Within r²SCAN+rVV10, charge-compensated Sc-doped tetragonal ZrO2 (P42/nmc) with Sc on 6.25% of cation sites and vacancies on 1.56% of O sites (on a (111) polar-phase template at +3% epitaxial strain, in its own energetically favored orientation, one Zr30Sc2O63 quasirandom configuration) (remark: the tetragonal cell is distorted, and is tetragonal only on average) is found to have a mean Born charge of scandium of 3.89 e, a mean Born charge of zirconium of 5.32 e and a mean Born charge of oxygen of -2.66 e.